Computed values

crystal; space group; functional; E_f [eV atom⁻¹]
SrCa3Se4; Imma; HSE; -2.2